Computed values

With transition-state theory on r²SCAN+rVV10, we obtain for the reaction Si3H8(g) → SiH(SiH3)2* + H* (dissociative adsorption) at neighbouring atoms of two dimers in one row (bare Si and bare Si) on clean Si(001)-2×1 (2.36 nm² cell) (remark: this method missed its lab check on barriers; a barrierless path may exist; a state with two lone dangling bonds may have a lower, spin-polarized form) a log rate (base 10, s⁻¹ per free site) with the gas at 1 Torr as the initial state, at 400 °C of 3.0, a log rate (base 10, s⁻¹ per free site) with the gas at 1 Torr as the initial state, at 600 °C of 2.5, a log rate (base 10, s⁻¹ per free site) with the gas at 1 Torr as the initial state, at 800 °C of 2.3, a log rate (base 10, s⁻¹ per free site) with the gas at 1 Torr as the initial state, at 1000 °C of 2.2, a base-10 logarithm of the rate constant (s⁻¹) at 400 °C, with the adsorbed state as the initial state of 9.7 and a base-10 logarithm of the rate constant (s⁻¹) at 600 °C, with the adsorbed state as the initial state of 10.4.
With transition-state theory on r²SCAN+rVV10, we obtain for the reaction GeH4(g) → GeH3* + H* (dissociative adsorption; GeH3 goes to the Ge atom and H to the Si atom) at the two atoms of one dimer (bare Si and bare Ge) on clean Si(001)-2×1 (2.36 nm² cell) (remark: this method missed its lab check on barriers) a log rate (base 10, s⁻¹ per free site) with the gas at 1 Torr as the initial state, at 400 °C of 3.1, a log rate (base 10, s⁻¹ per free site) with the gas at 1 Torr as the initial state, at 600 °C of 3.2, a log rate (base 10, s⁻¹ per free site) with the gas at 1 Torr as the initial state, at 800 °C of 3.2, a log rate (base 10, s⁻¹ per free site) with the gas at 1 Torr as the initial state, at 1000 °C of 3.3, a base-10 logarithm of the rate constant (s⁻¹) at 400 °C, with the adsorbed state as the initial state of 9.4 and a base-10 logarithm of the rate constant (s⁻¹) at 600 °C, with the adsorbed state as the initial state of 10.1.